DFT results

Formula; Symmetry; Case; Functional; Surface energy [J/m²]
rhombohedral MgZnSe2(11-20) slab; No. 160; top layer MgZnSe2, then MgZnSe2; r²SCAN+rVV10; 0.6
KNaEuNbO5; P4/nmm; (001) surface, ending in half a plane of K over O; DFT (r2SCAN); 0.6
ThCr2Si2-type SrCo2P2(101) slab; -; top layer a half layer of Sr, then Co; DFT (r2SCAN); 1.3
BaLaAgTe2S; Cmcm; (100) surface, ending in BaLaAgTe2S over BaLaAgTe2S; r²SCAN+rVV10; 0.8
Cs2RbFe(CN)6; P21/c; (010) surface, ending in N (out of CN2) over CN (out of CN2), C, Cs, N, C, RbFe, C, N, Cs, C, CN2, CN2 and C; DFT (r2SCAN); 0.2
orthorhombic AgCrHfS4(110) slab; No. 74; top layer a half layer of Ag, then S; DFT (r2SCAN); 0.6
Ba2As2S5; Pca21; (100) surface, ending in S (out of AsS) over As (out of AsS) and S; r²SCAN+rVV10; 0.6
rhombohedral NaSnS2(0001) slab; No. 166; top layer a half layer of Na, then S; DFT (r2SCAN); 0.6
monoclinic barium pernitride(001) slab; No. 15; top layer a half layer of N, then a half layer of N and Ba; DFT (r2SCAN); 0.8
trigonal Ni2RhTe6(10-12) slab; No. 162; top layer a half layer of Te, then Ni, 2 Te and Rh; r²SCAN+rVV10; 0.6
BaSrMg2; Fm-3m; (110) surface, ending in BaSrMg2 over BaSrMg2; DFT (r2SCAN); 0.5
orthorhombic SrMgSi2(100) slab; No. 62; top layer Si, then Sr; DFT (r2SCAN); 1.0
trigonal Sn3As2Se6(10-11) slab; No. 147; top layer Se, then SnAs; r²SCAN+rVV10; 0.2
rhombohedral BaCo2(PO4)2(0001) slab; No. 148; top layer a half layer of Ba, then O; r²SCAN+U; 0.7
orthorhombic BaZnGeSe4(110) slab; No. 40; top layer 2 Se, then BaZnGe; r²SCAN+rVV10; 0.4
monoclinic vanadium pentoxide(001) slab; No. 12; top layer O, then V; DFT (r2SCAN); 0.1
tetragonal BaAg2As2(101) slab; No. 139; top layer a half layer of Ba, then Ag; DFT (r2SCAN); 0.7
monoclinic Ti2VC2(101) slab; No. 12; top layer Ti2VC2, then Ti2VC2; DFT (r2SCAN); 2.3
rhombohedral InGeTe3(10-17) slab; No. 148; top layer Te, then Te (out of GeTe), Ge (out of GeTe), In, Te and Te; r²SCAN+rVV10; 0.3
parkerite-type Rh3Bi2Se2(001) slab; -; top layer 2 Se, then RhBi; DFT (r2SCAN); 0.2
layered perovskite NaLaTiO4(001) slab; -; top layer Na, then O; DFT (r2SCAN); 0.5
orthorhombic BaCu3InS4(100) slab; No. 40; top layer a half layer of Ba, then S; DFT (r2SCAN); 0.4
K2MoO3S; C2/m; (100) surface, ending in K over O; DFT (r2SCAN); 0.3
orthorhombic Gd2GeO5(210) slab; No. 62; top layer 3 O, then 2 O; DFT (r2SCAN); 0.8